Simulation summary

crystal; case; method; remark; contact hyperfine parameter for O-17 [MHz]; smallest-magnitude principal component of the oxygen-17 hyperfine interaction [MHz]; ¹⁷O hyperfine principal value (intermediate in magnitude) [MHz]; ¹⁷O hyperfine principal value (largest in magnitude) [MHz]
underdense amorphous InGaZnO4 of density 4.75 g/cm³; "O atom (neighbours Zn at 1.89 Å (which has 4 O), In at 2.07 Å (3 O), In at 2.15 Å (5 O); 2.95 Å from the defect) at an O vacancy holding one H (charge 0; as H on metal; the missing O was bonded to 2 In, 1 Ga and 1 Zn; nearest metals Zn at 2.0 Å, Ga at 2.2 Å, In at 2.6 Å, In at 2.9 Å and Ga at 3.2 Å)"; HSE06 on r2SCAN geometries; "not checked against measurements; a learned potential made the glass; this form is never the stable one in HSE06"; -67.0; -51.5; -51.9; -97.6